{"compound": "gaseous SiH3(OPh)", "system": "name: (phenoxy)silane", "method": "ωB97M-V//ωB97X-D3(BJ)", "C 2p share of the orbital emptied by vertical ionization [%]": 80, "O 2p share of the orbital emptied by vertical ionization [%]": 17, "root-mean-square radius of the orbital emptied by vertical ionization [Å]": 2.0}
{"compound": "pristine Ru(0001)", "system": "reaction Hf(MeCp)2Me(OMe) → C14H19HfO* + H* (by C-H scission; Hf(MeCp)2Me(OMe) = methoxo(methyl)bis(methylcyclopentadienyl)hafnium) at a full inhibitor layer of aniline (bound by aniline → C6H6N* + ½ H2; 1.9 per nm²), supercell area 1.57 nm², p_gas = 10 Pa", "method": "transition-state theory on optB88-vdW//r²SCAN+rVV10", "remark": "not checked against measurements; with estimated vibrations", "Arrhenius activation energy of the reaction from the adsorbed state (250 °C) [eV]": 0.57, "log10 of the rate constant of the reaction from the adsorbed state in s⁻¹ (250 °C)": 5.0, "log10 of the reverse rate constant in s⁻¹ (250 °C)": 6.0, "log10 of the reaction probability per collision (250 °C)": -3.3}